Simulation summary

Σ75 52.2° asymmetric (3 $\bar{4}$ 0)/(2 $\bar{1}$1 10) GB in fcc Ir with segregated O, lowest-energy configuration found, 5.41 solute atoms/nm²; PBEsol + spin-orbit coupling + Landauer transport (remark: the same calculation in r2SCAN missed its lab check on pure metals' clean boundaries; the solute changed the boundary's structure; a lower structure may exist); ΔRA relative to the clean boundary 0.119 fΩ m²; AR 0.731 fΩ m²; average reflection probability R for electrons incident from the (3 $\bar{4}$ 0) grain 58.8 %; average reflection probability R for electrons incident from the (2 $\bar{1}$1 10) grain 58.3 %; Landauer–Büttiker conductance per unit area 0.8012 ×10¹⁵ S/m²
C at the Σ5 (310)[001] symmetric tilt grain boundary in bcc W, interstitial, 3.15 solute atoms per nm²; r2SCAN + Landauer transport (remark: this method missed its lab check on pure metals' clean boundaries; the solute changed the boundary's structure; may not be converged); ΔRA relative to the clean boundary 0.46 fΩ m²; AR 1.59 fΩ m²; mean electron reflectance 58.0 %; Landauer–Büttiker conductance per unit area 0.3652 ×10¹⁵ S/m²